Formula, Symmetry, Method, Formation energy [eV per atom]
Ba3PtAu2 intermetallic, Cmmm, DFT (r2SCAN), -0.79
tin niobium fluoride SnNb2F11, Ibam, DFT (r2SCAN), -3.08
Sr6Si2NBr, Fm-3m, r2SCAN+rVV10, -0.69
hafnium titanium niobium nitride HfTi2NbN4, P2/m, DFT (r2SCAN), -1.71